First-principles data

[r²SCAN+SOC] orthorhombic hafnium digermanide (HfGe2) [No. 63], -1% [001] uniaxial strain: DOS within ~0.2 eV of E_F = 0.270 states/eV per atom